DFT results

## Cd2ZnS2Se(010) surface (#44), 6.1 Å film
HSE06@PBE results
electron affinity (EA): 3.6 eV

## ordered Sb2Se1.5Te1.5 (#12), two-dimensional structure, 1 layer
PBE+D3 results
IP: 4.8 eV

## RuCuAl4(11-20) surface (#166), 8.1 Å film
DFT-PBEsol results
E_vac − EF: 4.5 eV

## Ta2O5 (Cmmm), N substituting for O (site 3 of 3), 10% N
HSE06@PBE results
calculated HOMO-LUMO gap: 2.416 eV
total spin magnetic moment of the cell: 1 Bohr magnetons
largest atomic spin magnetic moment: 0.245 Bohr magnetons

## Hf2TiC3 (#164), Mn(Ti) center, 1 in 4
DFT (LDA) results
remark: doubtful: it includes the strain energy of another functional's geometry
substitution energy E_sub: 3.1 eV

## GaAlAsP (#6), Sb(P) center (site 3 of 4), 1 in 12
PW91 results
calculated largest eigenvalue gap in the neighborhood of the Fermi level: 1.149 eV
calculated HOMO-LUMO gap: 1.149 eV

## SrAg2 (#74), V(Sr)[0] center, 24-atom cell
DFT-PBE results
mean radial shift ⟨Δr⟩ of the defect's first neighbours (negative if inward): -0.023 Å
largest host-atom relaxation distance: 0.120 Å

## ordered Si0.5Sn0.5(100) surface (#44), 8.4 Å film, hydrogen-capped
DFT-HSE06 results
electron affinity (EA): 3.2 eV